Calculated properties

Within r²SCAN+rVV10, one Fe atom on free-standing monolayer h-BN with a single B vacancy (where it lands) is found to have a QTAIM charge of Fe of 1.45 e, a μ_Fe (Hirshfeld) of 3.95 μB, a net magnetic moment (spin) of 5 μB and a minimum Fe–N distance of 1.83 Å.